crystal	symmetry	method	E_form [eV atom⁻¹]
Ta2Si3N6	R-3m	r²SCAN	-1.04